Computed values

Q: What does r²SCAN give for CaMoO₃(SeO₃) (space group P1̄)?
A: The volume is 13.3 Å³ per atom.

Q: What does r²SCAN give for KSnH3 (space group P21/m)?
A: The calculated least direct gap is 2.28 eV and the calculated band gap with spin-orbit coupling is 2.22 eV.

Q: What does r²SCAN give for Y₂RuIr₃Ga₄ (space group P4̄m2)?
A: The volume is 18.0 Å³ per atom.

Task: estimate the r²SCAN result for PdPt₂Zn₈ (space group Immm).
Answer: elastic constant (C44) 60.4 GPa, elastic constant (C55) 70.9 GPa and elastic constant (C66) 24.2 GPa

Task: estimate the r²SCAN result for Sc₅Mg₂Ag₂Zn (space group P4/mbm).
Answer: resistivity times mean free path along worst axis 26.0 ×10⁻¹⁶ Ω m²

Task: estimate the r²SCAN result for HfNbZn4 (space group F-43m).
Answer: interband ε2 (3 eV) 14 and interband ε2 (5 eV) 9.0

Q: What does r²SCAN give for CaIrP (space group I41md)?
A: The wavelength (dip in reflectance) is 560 nm and the reflectance (dip in reflectance) is 44 %.

Q: What does r2SCAN+U+rVV10 give for CsBaFe₂Cl₈ (space group C2/m)?
A: The magnetisation is 0.28 T and the spin polarisation at Fermi level is -100 %.

Q: What does r²SCAN give for Sr₂PdCu₂ (space group C2/c)?
A: The permittivity at 633 nm (ε1) is -3.2 and the permittivity at 633 nm (ε2) is 10.

Q: What does r2SCAN+rVV10 shifted to the HSE06 gap give for C₈H₈Cd₂N₁₆ (space group P2₁/c)?
A: The onset of direct absorption at 1 per μm is 2.75 eV, the calculated onset above band gap is 0.01 eV, the onset of direct absorption at 10 per μm is 2.83 eV, the direct absorption at 589 nm is 0.00 per μm and the efficiency of an ideal solar cell 0.5 μm thick by direct absorption is 6.4 %.

Task: estimate the r²SCAN result for Ti₂RhZn (space group P4/mmm).
Answer: nearest neighbours (Ti–Rh) 2.67 Å and nearest neighbours (Ti–Zn) 2.71 Å

Task: estimate the r2SCAN+SOC result for PbHF3 (space group P21/m).
Answer: valence spin splitting 0.00 meV, valence spin splitting coefficient α 0.00 eV Å, conduction spin splitting 0.00 meV and conduction spin splitting coefficient α 0.00 eV Å

Task: estimate the r2SCAN+rVV10 result for the Mössbauer hyperfine parameters of 237Np in RbAuNpTe₃ (space group Cmcm).
Answer: isomer shift against NpAl2 (Np) 9 mm/s

Q: What does r²SCAN give for Ba₂AuGa₅ (space group Cmcm)?
A: The interband ε2 (0.5 eV) is 25, the interband ε2 (0.75 eV) is 28, the interband ε2 (1 eV) is 24, the interband ε2 (1.25 eV) is 19, the interband ε2 (1.5 eV) is 23 and the interband ε2 (2 eV) is 23.

Task: estimate the r²SCAN result for Tm₂Ni₃B₆ (space group Cmmm).
Answer: nearest neighbours (B–B) 1.72 Å, nearest neighbours (Ni–B) 2.11 Å and nearest neighbours (Tm–B) 2.70 Å

Task: estimate the r²SCAN result for Y₂Al₂Ge (space group Cmcm).
Answer: shear modulus 57.1 GPa, Young's modulus 138 GPa, Poisson ratio 0.21, density 4.51 g/cm³, hydrostatic bulk modulus 79.9 GPa and universal anisotropy index 0.22